SrNiSi (P21/c) | r²SCAN | elastic constant C<sub>44</sub> 34.8 GPa | elastic constant C<sub>55</sub> 33.7 GPa | elastic constant C<sub>66</sub> 34.7 GPa | elastic constant C<sub>15</sub> -2.0 GPa | elastic constant C<sub>25</sub> 8.0 GPa | elastic constant C<sub>35</sub> -9.6 GPa
YAuZnIn (F-43m) | r²SCAN | ratio of absorption cross-section to particle volume for a small sphere suspended in water at wavelengths of 400 to 700 nm 17 μm²/μm³ | ratio of absorption cross-section to particle volume for a small sphere suspended in water at wavelengths of 700 to 1350 nm 3.5 μm²/μm³
V<sub>4</sub>GaSnN<sub>2</sub> (P-6m2) | r²SCAN | normalized volume derivative of the magnetic moment, (V/M)(dM/dV) 3.20 | bulk modulus under hydrostatic loading 128 GPa
RaSr<sub>3</sub>Co<sub>4</sub>O<sub>12</sub> (P1) | r2SCAN+U | nearest-neighbour bond length d(Co–O) 1.82 Å | nearest-neighbour bond length d(Sr–O) 2.51 Å | nearest-neighbour bond length d(Ra–O) 2.78 Å